When the reaction CH3OH* + O* → CH3O* + OH* on the Mo(111) surface is calculated with harmonic transition-state theory on optB88-vdW//rev-vdW-DF2 (remark: the same calculation in rev-vdW-DF2 missed its lab check on barriers), the log10 of the backward rate constant in s⁻¹ (300 °C, per site at unit coverages) is 8.2. When the surface reaction Al(C2H5)3* + Ti(CH3)Cl3* → Al(C2H5)3Cl* + Ti(CH3)Cl2* on the Al-terminated γ-TiAl(110) surface is calculated with harmonic transition-state theory on r²SCAN+rVV10//rev-vdW-DF2 (remark: the same calculation in rev-vdW-DF2 missed its lab check on barriers; the energy of spin polarization is rev-vdW-DF2's; the saddle is only one stage's, and another may be higher; DFT didn't follow the whole path; the slab's lower magnetic state isn't used), the log10 of the backward rate constant in s⁻¹ (300 °C, per site at unit coverages) is 10.4.